DFT results

rhombohedral In3Hf4O12 (R3, #146) by PBEsol → magnetic moment 0.00 μB per atom
hexagonal YNiAl (P-62m, #189) by r²SCAN → magnetic moment 0.00 μB per atom
tetragonal Tl2Cd5Te3F6 (I-4m2, #119) by r²SCAN+rVV10 → magnetic moment 0.00 μB per atom
TiVW2 (Fm-3m) by r²SCAN → magnetic moment 0.00 μB per atom
tetragonal Li3Ga3Te2S4 (I-42d, #122) by r²SCAN → magnetic moment 0.00 μB per atom
L12 LuAl3 by r²SCAN → magnetic moment 0.00 μB per atom
orthorhombic PaCoNi2Be2 (Cmmm, #65) by r²SCAN → magnetic moment 0.00 μB per atom
tetragonal Y4HfC9 (I4/mmm, #139) by r²SCAN → magnetic moment 0.00 μB per atom
spinel zinc indate (Fd-3m, #227) by r²SCAN → magnetic moment 0.00 μB per atom
MnTiN2 (P4/mmm) by r²SCAN → magnetic moment 0.00 μB per atom
hexagonal perovskite barium nickelate by r²SCAN → magnetic moment 0.00 μB per atom
hexagonal YCuIn (P-62m, #189) by r²SCAN → magnetic moment 0.00 μB per atom
rock-salt hafnium mononitride by r²SCAN → magnetic moment 0.00 μB per atom
tetragonal MnFe4CoRh2 (P4mm, #99) by r²SCAN → magnetic moment 2.38 μB per atom
tetragonal RaNdFe2O5 (P4/mmm, #123) by r²SCAN (remark: 4f moments left out) → magnetic moment 0.00 μB per atom
orthorhombic TmNi2OsBe2 (Cmmm, #65) by LDA (remark: 4f moments left out) → magnetic moment 0.00 μB per atom
trigonal Zr2Ta2GaB6 (P3m1, #156) by r²SCAN → magnetic moment 0.00 μB per atom
orthorhombic Nb2IrB2 (Cmmm, #65) by PBEsol → magnetic moment 0.00 μB per atom
α-tungsten monoboride (I4_1/amd, #141) by r²SCAN → magnetic moment 0.00 μB per atom
Na5Mg6Zn4Al5S20 (I-4) by r²SCAN → magnetic moment 0.00 μB per atom
tetragonal InSnTe2 (P4/mmm, #123) by r²SCAN → magnetic moment 0.00 μB per atom
hexagonal ZrNb2AlC2 (P6_3/mmc, #194) by r²SCAN → magnetic moment 0.00 μB per atom
Ni3Be2ZnGe (Cmcm) by r²SCAN → magnetic moment 0.00 μB per atom
trigonal Nb6CN2 (P312, #149) by r²SCAN+rVV10 → magnetic moment 0.00 μB per atom